Simulation summary

Compound	Symmetry	Case	Functional	Formation energy [eV per atom]
LuFe4Si2	Pnnm, orthorhombic	no spin	DFT-r2SCAN	-0.12
LiCu2AsO4	I-42m, tetragonal	-	r2SCAN+U+rVV10	-1.30
HfCrSn2	Pbam, orthorhombic	no spin	DFT-r2SCAN	0.01
La2YRhO6	Pmc21, orthorhombic	-	DFT-r2SCAN	-3.05